DFT results

Compound  Space group  System  experimental value  Method  Remark  Result
MgHfZrZn  P4mm  -  -  EV93  -  density of states within about 0.2 eV of the Fermi level 0.759 states/eV per atom; mean Fermi velocity 3.325 10⁵ m/s
Ti2Ag  I4/mmm, #139  (101) face, 11.3 Å thick film  -  HISS  -  density of states within about 0.2 eV of the Fermi level 0.432 states/eV per atom
Ba4Sr2Ca3  C2/m, #12  (001) face, 9.9 Å thick film  -  r2SCAN+SOC  -  density of states within about 0.2 eV of the Fermi level 1.491 states/eV per atom
Sc6PtTe2  P-62m, #189  (10-10) face, 20.1 Å thick film  -  PBEsol  -  density of states within about 0.2 eV of the Fermi level 1.177 states/eV per atom
D019 La3Al  -  (0001) face, 10.7 Å thick film  -  r2SCAN+SOC  -  density of states within about 0.2 eV of the Fermi level 1.025 states/eV per atom
Hf3SiC  Cmcm, #63  -  -  HSE06  -  density of states within about 0.2 eV of the Fermi level 0.387 states/eV per atom
CaLa4Ag5  P4/mmm, #123  -  -  HISS  -  density of states within about 0.2 eV of the Fermi level 0.628 states/eV per atom
SrRh2Sn2  I4/mmm, #139  (101) face, 4.1 Å thick film  -  PBEsol  doubtful  density of states within about 0.2 eV of the Fermi level 0.741 states/eV per atom
YCo2Zn  R3m, #160  (11-20) face, 6.0 Å thick film  -  r²SCAN  -  density of states within about 0.2 eV of the Fermi level 0.684 states/eV per atom; spin polarisation near the Fermi level -36.29 %; largest spin moment on one atom 1.722 μB
PtSeTe  C2/m  (010) surface, 8.0 Å film  -  r²SCAN  -  density of states within about 0.2 eV of the Fermi level 0.584 states/eV per atom
FeRh5Ga4  P4/mmm, #123  (110) face, 4.2 Å thick film  -  r²SCAN  -  density of states within about 0.2 eV of the Fermi level 0.570 states/eV per atom; largest spin moment on one atom 3.461 μB
SrCuMnSe3  P21/m, #11  (010) face, 7.8 Å thick film  -  HSE06  -  density of states within about 0.2 eV of the Fermi level 0.159 states/eV per atom; spin polarisation near the Fermi level 100 %; largest spin moment on one atom 4.075 μB
V2Pt3Zn  P4/mmm, #123  (101) face, 10.6 Å thick film  -  r²SCAN  doubtful  density of states within about 0.2 eV of the Fermi level 0.652 states/eV per atom; spin polarisation near the Fermi level 8.59 %; largest spin moment on one atom 1.761 μB
V7Si  I4/mmm, #139  -  -  r²SCAN  -  density of states within about 0.2 eV of the Fermi level 1.284 states/eV per atom
SrAuP  I-4m2, #119  (100) face, 6.4 Å thick film  -  PBEsol  -  density of states within about 0.2 eV of the Fermi level 0.615 states/eV per atom
BaMg2PtAu  I4mm, #107  (100) face, 8.7 Å thick film  -  HSEsol  -  density of states within about 0.2 eV of the Fermi level 0.347 states/eV per atom
Ru3Ir2NiAl2  P4/mmm, #123  (110) face, 7.7 Å thick film  -  PBEsol  -  density of states within about 0.2 eV of the Fermi level 1.035 states/eV per atom
HfNb2Si2  P4/mbm, #127  (101) face, 10.8 Å thick film  -  PBEsol  -  density of states within about 0.2 eV of the Fermi level 0.567 states/eV per atom
LuCo2Ge2  I4/mmm  -  -  MS-B86bl  -  density of states within about 0.2 eV of the Fermi level 0.413 states/eV per atom
HfZrTiTe6  Cm, #8  sheet, 1L  -  LDA  -  density of states within about 0.2 eV of the Fermi level 0.354 states/eV per atom
La2PtCuGe4  Amm2, #38  (010) face, 8.7 Å thick film  -  r²SCAN  -  density of states within about 0.2 eV of the Fermi level 0.471 states/eV per atom
PtAl4Ge  P4/mmm  (101) surface, 10.3 Å film  -  PBEsol  -  density of states within about 0.2 eV of the Fermi level 0.215 states/eV per atom
CoPd3  I4/mmm, #139  -  CoPd3 (phase not stated): ordered moment 2 μB (for Co, neutron diffraction)  r²SCAN  -  density of states within about 0.2 eV of the Fermi level 0.971 states/eV per atom; mean Fermi velocity 3.353 10⁵ m/s; spin polarisation near the Fermi level -66.03 %; largest spin moment on one atom 2.229 μB
PdCuZnAl  -  (110) film, about 11 Å thick, with gallium in place of the outermost aluminum  -  BEEF-vdW  doubtful  density of states within about 0.2 eV of the Fermi level 0.308 states/eV per atom